Task: estimate the r2SCAN meta-GGA result for GaTl2NaF6 in Fm-3m.
Answer: thallium 6s occupation number per atom 1.8, mean energy of the filled thallium 6s states measured from the valence band edge -1.63 eV, thallium 6p occupation number per atom 0.4, mean energy of the filled thallium 6p states measured from the valence band edge -2.93 eV, gallium 4s occupation number per atom 0.4 and mean energy of the filled gallium 4s states measured from the valence band edge -5.91 eV

Task: estimate the r²SCAN+rVV10 result for TlNa3Rb2I6 in C2/m.
Answer: rubidium 4p occupation number per atom 6.0, mean energy of the filled rubidium 4p states measured from the valence band edge -10.02 eV, thallium 6s occupation number per atom 2.0, mean energy of the filled thallium 6s states measured from the valence band edge -3.90 eV, thallium 6p occupation number per atom 0.9 and iodine 5p occupation number per atom 5.6